Simulation summary

When amorphous In62Si19Zn19 oxide is calculated with DFT (r2SCAN) (remark: a learned potential made the glass), the static dielectric constant is 13.416.

When a Br atom occupying an O site in amorphous zirconium-oxygen (33.3 at.% Zr and 66.7 at.% O) (mean of the individual site values) is calculated with hybrid DFT (HSE06) (remark: this method failed its lab check; a learned potential made the glass; the carrier often lies away from the defect), the transition level above valence band (+1/-1) is 4.51 eV and the transition level below conduction band (+1/-1) is 0.70 eV.

When amorphous Se0.73S0.2As0.07 is calculated with r2SCAN with HSE06's shift (remark: a learned potential made the glass), the refractive index at 1550 nm is 2.529.

When amorphous Ge22Sn12Te66 is calculated with r2SCAN+rVV10 (remark: a learned potential made the glass), the harmonic heat capacity (500 K) is 0.216 J/(g K) and the harmonic heat capacity (600 K) is 0.217 J/(g K).